Calculated properties

crystal & symmetry & method & result \\
\hline
triclinic CdCr2(P2O7)2 & P-1, #2 & r²SCAN+U & hole effective mass mh* at 8° from [100] 2.2 m_e; mh at 16° to [001] 9.5 m_e; hole effective mass at 17° from the normal to the ac plane 11 m_e \\
CaYCu2Ge2 & P-3m1 & r2SCAN & ρλ along the worst axis 101 ×10⁻¹⁶ Ω m² \\
hexagonal Ni5CuGa3 intermetallic & P63/mcm, #193 & r2SCAN & Ga 4p electron count per atom (filled states) 2.6; barycentre of the filled part of the Ga 4p band referenced to the Fermi energy -4.12 eV \\
Cs2LaNpS4 & P-3m1 & r²SCAN+rVV10 & effective density of states in the valence band at room temperature 4.7e+19 per cm³; ΔE to next VB (same spin) 0.22 eV; E_VBM − E_VBM(opposite spin) 2.15 eV \\
Ag3CrTi3S8 & R-3m & r2SCAN & net magnetization 0.07 μ_B/atom \\
orthorhombic YbPdZn intermetallic & Pnma, #62 & r2SCAN & C_abs/V of a small sphere in water (400–700 nm) 23 μm²/μm³; C_abs/V of a small sphere in water (700–1350 nm) 4.8 μm²/μm³ \\
V3PdCu & I4mm & r2SCAN & bulk modulus 159 GPa \\
hexagonal Sc2MnRu3 intermetallic & P63/mmc, #194 & r2SCAN & net magnetization 0.00 μ_B/atom \\
trigonal thallium silver technetium chloride (TlAgTcCl6) & P-31c, #163 & r²SCAN+rVV10 & occupied Tc 4d band center relative to the valence band maximum -3.35 eV; Cl 3p electron count per atom (filled states) 5.4; occupied Cl 3p band center relative to the valence band maximum -2.86 eV \\
monoclinic calcium cerium bromide (CaCeBr6) & C2/m, #12 & r²SCAN + SOC & SOC-induced valence-band spin splitting 0.00 meV; valence-band spin-splitting coefficient α 0.00 eV Å; conduction-band spin splitting 0.00 meV; conduction-band spin-splitting coefficient α 0.00 eV Å \\
cubic barium nickel germanide (BaNiGe) & P213, #198 & r2SCAN & Ba 5p electron count per atom (filled states) 6.0; barycentre of the filled part of the Ba 5p band referenced to the Fermi energy -13.61 eV; Ni 3d electron count per atom (filled states) 9.0; barycentre of the filled part of the Ni 3d band referenced to the Fermi energy -1.68 eV; Ge 4s electron count per atom (filled states) 1.6; barycentre of the filled part of the Ge 4s band referenced to the Fermi energy -8.38 eV \\
cubic scandium magnesium carbide (Sc6Mg2C) & Fm-3m, #225 & r2SCAN & color coordinate L* 73; CIE 1976 a* coordinate 6; b* 4; CIELAB chroma C* 7 \\